DFT results

Formula, Space group, System, Functional, Remark, Ballistic conductance per width [G₀/nm], Ballistic conductance per cross-sectional area [×10¹⁵ S/m²], Ratio to the bulk's ballistic conductance per area, Ratio to the bulk's conductivity (at the same constant relaxation time)
Os, P63/mmc, "free-standing 1.1 nm thick (11-20) film, 8 atomic layers, 300 K, current along [0001]", PBEsol + non-self-consistent spin-orbit coupling on rescaled r²SCAN geometries, not checked against measurements; the relaxation wasn't fully converged; functionals differ widely on its moments, 9.24, 0.655, 0.470, 0.163